| Formula | Space group | Case | Theory | Remark | Result |
|---|---|---|---|---|---|
| β-Si3N4 | P63/m | interstitial Ti, net spin 3 μB at charge +1 and 2 μB at charge 0 | HSE06 | one charge is never the lowest (negative U); such values missed their lab check | emission width at 0 K (hole capture at charge 0) 0.55 eV |
| intrinsic stacking fault on (1 1 1) with displacement vector 1/6[1 1 -2] in fcc Cu | - | - | r²SCAN | - | excess volume per area 0.01 Å; shortest Cu-Cu distance 2.53 Å |